DFT (PBEsol) gives InGaSe3 in C2/m a ΔEf of -0.41 eV/atom.
PET-OMat-S (machine-learned potential) predicts that SnSi5C6 in P31m has a ΔEf of -0.06 eV/atom.
DFT (PBE) gives Hf2SiGe in Pmmm (remark: doubtful: it includes the strain energy of another functional's geometry) a ΔEf of -0.44 eV/atom.
DFT (PBEsol) predicts that OsCdSrO4 in I4mm has a ΔEf of -1.46 eV/atom.